a (100)-oriented SrInP surface (P4/nmm) (10.7 Å thick film) was studied in TM, where its average DOS within approximately ±0.2 eV of the Fermi level equals 0.383 states/eV per atom.
A thin film exposing the (100) face of BaAg3In (roughly 8 angstroms thick) was studied in DFT (LDA), where its average DOS within approximately ±0.2 eV of the Fermi level equals 0.593 states/eV per atom.
A thin film exposing the (010) face of FeCoSi (t ≈ 7 Å, outermost Co atoms replaced with Rh) was studied in DFT-PBEsol, where its average DOS within approximately ±0.2 eV of the Fermi level equals 0.824 states/eV per atom, its spin polarization near the Fermi level equals -28.75 % and its maximum spin magnetic moment on a single atom equals 2.489 Bohr magnetons.
a (10-10)-oriented HfAu2Al surface (P63/mmc) (7.6 Å thick film) was studied in BEEF-vdW (remark: doubtful), where its average DOS within approximately ±0.2 eV of the Fermi level equals 0.573 states/eV per atom.